First-principles data

HSE predicts that a (100) slab of Mo2Rh2Pt5 (C2/m, #12) (film 8.2 angstroms in thickness) (remark: doubtful: the k-mesh, or the interpolation on it, may be too coarse) has a DOS within ~0.2 eV of EF of 0.569 states/eV per atom.
r²SCAN predicts that a (100) slab of CaLa2As2 (P4/mbm, #127) (film 8.0 angstroms in thickness) has a DOS within ~0.2 eV of EF of 0.711 states/eV per atom.
r²SCAN+rVV10 gives WCr (Imma) a DOS within ~0.2 eV of EF of 0.529 states/eV per atom and a ⟨vF⟩ of 5.707 10⁵ m/s.
OFR2 predicts that ε-Au3In has a DOS within ~0.2 eV of EF of 0.308 states/eV per atom.
HSE predicts that MnFe2Pt (I4/mmm, #139) (remark: not the ground state) has a DOS within ~0.2 eV of EF of 0.454 states/eV per atom, a degree of spin polarisation around EF of -53.66 % and a largest atomic spin magnetic moment of 3.914 μ_B.
r²SCAN predicts that the (11-20) surface of CaPdCuGa (R3m) (12.8 Å film) has a DOS within ~0.2 eV of EF of 0.498 states/eV per atom.
N12 gives a (001) slab of TaNb2W8 (C2/m, #12) (film 20.6 angstroms in thickness) a DOS within ~0.2 eV of EF of 0.630 states/eV per atom.
r²SCAN predicts that a (001) slab of CaIrInGa2Al (Pmma, #51) (film 14.2 angstroms in thickness) has a DOS within ~0.2 eV of EF of 0.393 states/eV per atom.
r²SCAN gives a (110) slab of RhInBi (F-43m, #216) (film 11.4 angstroms in thickness) (remark: doubtful) a DOS within ~0.2 eV of EF of 0.476 states/eV per atom.
HSE predicts that a (010) slab of ScMoB2 (Amm2, #38) (film 8.1 angstroms in thickness) has a DOS within ~0.2 eV of EF of 0.493 states/eV per atom.
GGA-PBEsol predicts that a (010) slab of Mg2Pd3Zn4 (C2/m, #12) (film 3.9 angstroms in thickness) has a DOS within ~0.2 eV of EF of 0.392 states/eV per atom.
GGA-PBEsol gives a (110) film of HfAuAg (about 8 Å thick) a DOS within ~0.2 eV of EF of 0.601 states/eV per atom.
HSE predicts that a (010) slab of RhCu5 (C2/m, #12) (film 3.6 angstroms in thickness) has a DOS within ~0.2 eV of EF of 0.374 states/eV per atom.
r²SCAN predicts that a (11-20) slab of ZrTiAs2 (P63mc, #186) (film 9.2 angstroms in thickness) has a DOS within ~0.2 eV of EF of 0.624 states/eV per atom.
r²SCAN predicts that a (001) slab of Ti6CO2 (Pnnm, #58) (film 17.8 angstroms in thickness) has a DOS within ~0.2 eV of EF of 0.678 states/eV per atom.
DFT-LDA gives a (10-10) slab of Pt2PdSn6 (P-3m1, #164) (film 3.9 angstroms in thickness) a DOS within ~0.2 eV of EF of 0.488 states/eV per atom.
GGA-PBEsol gives the (101) surface of V8W (I4/mmm) (11.3 Å film) a DOS within ~0.2 eV of EF of 1.311 states/eV per atom.
optB88-vdW predicts that a slab cut parallel to the (010) plane of Hf3Pd2NiGaAl2 (t_film ≈ 12 Å, surface ∥ parent {10-10}_hex, Au replacing the outermost Pd) has a DOS within ~0.2 eV of EF of 0.567 states/eV per atom.
DFT-LDA gives a (001) slab of BaIr2 (P4332, #212) (film 5.0 angstroms in thickness) a DOS within ~0.2 eV of EF of 0.925 states/eV per atom.
r²SCAN gives a (100) slab of Ir5Rh4 (I4/mmm, #139) (film 16.1 angstroms in thickness) a DOS within ~0.2 eV of EF of 1.146 states/eV per atom.
HSE gives a (10-10) slab of Sc4Pd2AgIn (R-3m, #166) (film 4.1 angstroms in thickness) a DOS within ~0.2 eV of EF of 0.839 states/eV per atom.
GGA-PBEsol gives a slab cut parallel to the (11-20) plane of YCuP (~8 Å thick, indexed on the ordered crystal's axes) a DOS within ~0.2 eV of EF of 0.729 states/eV per atom.
optB88-vdW predicts that a (10-10) slab of CrRh5 (P-62m, #189) (film 4.0 angstroms in thickness) has a DOS within ~0.2 eV of EF of 1.672 states/eV per atom, a degree of spin polarisation around EF of 16.90 % and a largest atomic spin magnetic moment of 2.136 μ_B.
HSE predicts that a slab cut parallel to the (100) plane of chromium monoboride (thickness ≈ 9 Å) has a DOS within ~0.2 eV of EF of 0.475 states/eV per atom.